DFT results

DFT-LDA predicts that Cu2InAlO4 [P-3m1] has a softest optical mode frequency at q = 0 (negative if unstable) of 53.36 1/cm.
GGA-PBEsol predicts that Bi₂O₂Se [I4/mmm, no. 139] (-4.5% [001] uniaxial strain) has a softest optical mode frequency at q = 0 (negative if unstable) of 58.52 1/cm.
PET-MAD-S 1.6 (machine-learned potential) predicts that intermetallic ZnSnBi₂ [R3m, no. 160] has a softest optical mode frequency at q = 0 (negative if unstable) of 29.79 1/cm.
DFT-LDA predicts that rock-salt ZrN [Fm3̄m, no. 225] (+3% (001) biaxial strain) has a softest optical mode frequency at q = 0 (negative if unstable) of 432.0 1/cm.
PET-OMat-S (machine-learned potential) gives intermetallic Ru₂Cu [Fm3̄m, no. 225] (fixed Al₂Cu cell) a softest optical mode frequency at q = 0 (negative if unstable) of 66.08 1/cm.
GGA-PBEsol predicts that ordered Ta₀.₂₅Nb₀.₇₅ [Fm3̄m, no. 225] has a softest optical mode frequency at q = 0 (negative if unstable) of 144.7 1/cm.
r²SCAN predicts that Ca2Sc2CAs2 [P-6m2] (+3.6% uniaxial strain along [0001], other dimensions held) has a softest optical mode frequency at q = 0 (negative if unstable) of 72.86 1/cm.
MACE-MPA-0 (machine-learned potential) gives ordered HTa₀.₅Nb₀.₅O₃ [R3, no. 146] a softest optical mode frequency at q = 0 (negative if unstable) of -1339 1/cm.
CHGNet 0.3.0 (machine-learned potential) predicts that Al2S3 [R-3] (on the lattice of Cr2S3) has a softest optical mode frequency at q = 0 (negative if unstable) of 29.36 1/cm.
MACE-MPA-0+D3(BJ) (machine-learned potential) predicts that ZnLa₂O₄ (zinc lanthanum oxide) [I4/mmm, no. 139] has a softest optical mode frequency at q = 0 (negative if unstable) of 35.52 1/cm.
PET-OMat-S (machine-learned potential) predicts that intermetallic ScMnCo [Imma, no. 74] (remark: not the ground state) has a softest optical mode frequency at q = 0 (negative if unstable) of 130.3 1/cm.
MACE-MPA-0 (machine-learned potential) predicts that MnCoNi2 [R3m] has a softest optical mode frequency at q = 0 (negative if unstable) of 100.5 1/cm.
GFN1-xTB (tight binding) gives Al₇N₂P₃As₂ [Cm, no. 8] a softest optical mode frequency at q = 0 (negative if unstable) of 60.31 1/cm.
GGA-PBE predicts that betaII-Li₃VO₄ (+1.6% [010] uniaxial strain) has a softest optical mode frequency at q = 0 (negative if unstable) of 140.0 1/cm, an average electronic part of the relative permittivity of 3.171 and a n_avg (long-wavelength limit, mean over directions) of 1.781.
rigid-ion Morse (force field) gives ordered Ba₀.₅Ca₀.₅ZrO₃ [I4̄2m, no. 121] a softest optical mode frequency at q = 0 (negative if unstable) of -75.69 1/cm.
GGA-PBEsol gives ordered In₀.₅Al₀.₅Sb [P4̄m2, no. 115] (-0.75% (001) biaxial strain) a softest optical mode frequency at q = 0 (negative if unstable) of 46.12 1/cm.